Computed values

HSE06 ΔSCF on r2SCAN geometries predicts that a Ga atom (neighbours O at 1.85, 1.86, 1.86 and 1.93 Å; nearest metal In at 3.05 Å; 2.41 Å from the defect) at an O vacancy (charge +2; the missing O was bonded to 1 In and 2 Ga; nearest metals Ga at 2.1 Å, In at 2.2 Å, Ga at 2.4 Å, Zn at 3.0 Å and Ga at 3.0 Å) in amorphous InGaZnO4 (cooled at 270 K/ps) (remark: not checked against measurements; a learned potential made the glass; includes a lasting rearrangement of the glass; without the cell's charged background, about 0.2 eV higher per unit of positive charge) has a core-level Ga 2p binding-energy shift (relative to its element's mean in the defect-free film) of 0.52 eV.